OH⁻-induced splitting of WO2(OH)-OWO2OH (WO3 model cluster) at its W–O bond under aqueous conditions, 3 further explicit waters, etchant at 1 mol/L, hydrolysis by B3LYP-D4/C-PCM (remark: this method missed its lab check; the vibrations don't confirm a saddle; the metal has fewer neighbors than in many solids, so may react far more easily than its film; the metal may hold too few waters; ωB97M-V's barriers on metals are below measured ones; forms with a further bridge, which can be much lower, were left out) => ΔG at 25 °C from the lower to the upper of the two points defining the ωB97M-V barrier 49.3 kJ mol⁻¹